Calculated properties

compound  space group  system  method  remark  result
4H-SiC  P63mc  B on Si's site next to Mg on Si's site, on the quasi-cubic site of Si and the quasi-cubic site of Si, net spin 2 μB at charge -1 and 1 μB at charge -2  HISS  the spin is unsure; such values missed their lab check  classical (Franck-Condon) emission energy for radiative electron capture at charge -1 1.90 eV; vertical photoionization energy for electron emission from charge state -2 2.81 eV; vertical transition energy for radiative hole capture, initial charge state -2 0.88 eV; vertical absorption energy for exciting a valence band electron to the defect at charge -1 1.78 eV
MgO  Fm-3m  vacancy of Mg, net spin 4 μB at charge +2 and 3 μB at charge +1  DD-r2SCAN  the spin is unsure; such values missed their lab check  classical (Franck-Condon) emission energy for radiative electron capture at charge +2 6.14 eV; vertical absorption energy for exciting a valence band electron to the defect at charge +2 2.48 eV
diamond cubic Si  Fd-3m  Ge on Si's site next to Zn on Si's site, net spin 1 μB at charge -1 and 0 μB at charge -2  DD-r2SCAN  such values missed their lab check  classical (Franck-Condon) emission energy for radiative electron capture at charge -1 0.32 eV; vertical photoionization energy for electron emission from charge state -2 0.60 eV; vertical transition energy for radiative hole capture, initial charge state -2 0.55 eV; vertical absorption energy for exciting a valence band electron to the defect at charge -1 0.83 eV
β-silicon nitride  -  pair made of a Si-on-N antisite defect and H at an interstitial site, 3-coordinate N site, mean N–Si bond length 1.74 Å, spin-only moments 1 μB (charge +1) and 0 μB (charge 0)  r²SCAN  one charge is never the lowest (negative U); such energies were too low in their lab check  classical (Franck-Condon) emission energy for radiative electron capture at charge +1 2.81 eV; vertical absorption energy for exciting a valence band electron to the defect at charge +1 2.18 eV